First-principles data

Compound	Space group	System	Functional	Remark	C_Q(¹¹⁵In) [MHz]	net unpaired spin inside the atomic Voronoi polyhedron [electrons]
bixbyite indium oxide	Ia-3, no. 206	pair made of In-site Zn and In-site Sn, charge +1, spin 1/2, on the In site with 6 O at a mean 2.19 Å and the In site with 6 O at a mean 2.19 Å, about C1 symmetry, nucleus: In with 6 O at 2.12 to 2.29 Å, 4.79 Å from the atom with the most spin	PBEsol on HSE06 geometries	a lower, rearranged state exists	-106	0.002
InGaZnO4 (IGZO)	P2/m, no. 10	Ga-site Tc, Ga and Zn ordered in rows, charge +1, spin 3/2, about Cs symmetry, nucleus: In with 6 O at 2.15 to 2.32 Å, 3.72 Å from the atom with the most spin	PBEsol on HSE06 geometries	-	226	0.006